Calculated properties

optB88-vdW//rev-vdW-DF2 gives c-C5H5(a) → c-[CCHCHCHCH](a) + H(a) on Co(0001) (remark: not checked against measurements) a reaction energy E_rxn, non-interacting separate adsorbates of 0.66 eV.